* D019 Ti$_{3}$Al(0001)/body-centered cubic W(110) interface: r2SCAN+rVV10 work of separation 5.68 J/m², shortest distance across 2.62 Å, contact potential -0.596 eV
* rhombohedral Bi(01$\bar{1}$2)/orthorhombic RuGa$_{2}$(010) Schottky contact, lattice match 2: r2SCAN+rVV10 with HSE06 band edges (remark: this method failed a lab check: a barrier's change between two metals on one substrate) electron barrier 0.684 eV, hole barrier -0.0943 eV
* Pm-3n Cr3Si(111) on P-3m1 ZrS2(0001): r2SCAN+rVV10 shortest distance across 2.25 Å, interface dipole -1.25 eV
* cubic GaN(100)/tetragonal K$_{2}$HgO$_{2}$(001) interface: r2SCAN+rVV10 work of separation 1.28 J/m², shortest distance across 1.93 Å, interface dipole 3.18 eV
* GaS/ZrNI van der Waals heterostructure: HSE06 with r2SCAN's spin-orbit shift theoretical lower sheet's gap 1.17 eV, theoretical upper sheet's gap 3.30 eV
* La$_{2}$NiGaSi$_{2}$ (#44), compare: mixture: DFT-PBEsol volume in PBEsol 20.81 Å³ per atom, formation energy in PBEsol -0.762 eV per atom
* hexagonal Cr$_{2}$AlC(0001)/cubic ZnS(111)A interface: r2SCAN+rVV10 shortest distance across 2.35 Å, interface dipole 1.35 eV
* hexagonal LaCu$_{2}$(10$\bar{1}$1)/cubic BAs(110) Schottky contact: r2SCAN+rVV10 with HSE06 band edges (remark: this method failed a lab check: a barrier's change between two metals on one substrate) electron barrier 1.37 eV, hole barrier 0.384 eV
* junction between GaSb and In$_{0.6875}$Ga$_{0.3125}$As$_{0.9375}$Sb$_{0.0625}$, pseudomorphic on In$_{0.6875}$Ga$_{0.3125}$As$_{0.9375}$Sb$_{0.0625}$(001): HSE06 + SOC electron barrier from the first layer into the second -0.976 eV, hole barrier from the first layer into the second 0.636 eV, theoretical first layer's gap 0.690 eV, theoretical second layer's gap 0.349 eV
* HfS$_{3}$/PtSTe van der Waals heterostructure: r2SCAN+rVV10 binding energy 16.3 meV/Å², spacing 3.59 Å, interface dipole 0.0221 eV
* orthorhombic Si$_{2}$N$_{2}$O(110) covered by orthorhombic ScAlN$_{2}$(010) [wurtzite (10-10)]: r2SCAN+rVV10 with HSE06 band edges valence offset (film less substrate) 0.303 eV, conduction offset (film less substrate) -2.14 eV
* cubic Ir(110)/cubic GaP(110) interface: r2SCAN+rVV10 (remark: this method failed a lab check: work of separation) work of separation 3.79 J/m²